Al1 Ni3 Zn3 (space group #166) | HISS (remark: without LO-TO splitting) | highest Γ-point phonon frequency 327 cm-1
Ca1 Cl6 Ge1 Na2 (space group #146) | PBEsol (remark: without LO-TO splitting) | highest Γ-point phonon frequency 240 cm-1